Computed values

According to HSE06, the Ba-Sr-Mg-Zn compound BaSrMg₁₂Zn₈ [No. 187] has an enthalpy of mixing ΔH_mix from the P6̄m2 end members BaMg₆Zn₄ and SrMg₆Zn₄ of -0.411 meV per atom.